At the r2SCAN+D3(BJ) level, Sb_{Se} in 2H-TaSe2 (site fraction 1/16) (remark: doubtful: the cells may differ in a second way, such as a distortion that only some of them made, so their differences needn't come from the stated change) shows a substitution energy of 2.27 eV. At the PET-MAD-S 1.6 (machine-learned potential) level, Sn_{Sb} (site 3 of 3) in Ga6PAs2Sb3 (space group P1) (site fraction 1/6) shows a substitution energy of 0.86 eV. According to WC, P substituting for C (site 3 of 3) in Ge3SiC4 (space group Cm) (1 in 16) (remark: doubtful: it includes the strain energy of another functional's geometry) has a substitution energy of -0.10 eV. According to r2SCAN, Sb substituting for Se (next to 2 Nb and 1 Rh) in RhNbSe2Te2 (space group Pm) (1 in 8) (remark: doubtful: it includes the strain energy of another functional's geometry) has a substitution energy of 1.42 eV. At the vdW-DF level, Cd substituting for Rh in CsCl-type RhIn (space group Pm-3m) (1 in 16) (remark: doubtful: it includes the strain energy of another functional's geometry) shows a substitution energy of 1.70 eV. At the AM05 level, Al_{Si} (next to 4 Si) in GeSi2 (space group Pmna) (site fraction 1/16) (remark: doubtful: it includes the strain energy of another functional's geometry) shows a substitution energy of 0.88 eV. According to HSE06, Cd_{Sn} (site 1 of 2) in Ni8AgCu4Sn3 (space group Pmmm) (site fraction 1/6) (remark: doubtful: it includes the strain energy of another functional's geometry) has a substitution energy of 1.08 eV. At the PET-OMat-S+D3(BJ) (machine-learned potential) level, Se substituting for S (site 3 of 3) in Zr2SnS6 (space group P-3m1) (1 in 24) shows a substitution energy of 0.51 eV. At the HSE06 level, Sb substituting for Te in Pd7SnP2Te2 (space group I4/mmm) (1 in 4) shows a substitution energy of 0.14 eV. At the PET-OMAD-S (machine-learned potential) level, Ti_{Al} in Co2AlSi2 (space group P-3m1) (site fraction 1/6) shows a substitution energy of -0.03 eV. According to PBEsol, K_{Sr} in Sr2H3NO6 (space group P-62m) (site fraction 1/4) has a substitution energy of 5.23 eV. At the r2SCAN level, Bi_{Se} (site 5 of 8) in ordered Ga0.75Al0.25Se (space group P3m1) (site fraction 1/24) (remark: doubtful: it includes the strain energy of another functional's geometry) shows a substitution energy of 2.54 eV.